Simulation summary

- hexagonal delafossite YCuO2, pressure: 6 GPa: PBE (remark: without LO-TO splitting) highest zone-center phonon 740 cm⁻¹
- HfSnS2Se2, atomically thin sheet, uniaxial ΔL/L0 = +1% along the in-plane direction orthogonal to a shortest lattice vector: RPBE (remark: doubtful) work function 5.98 eV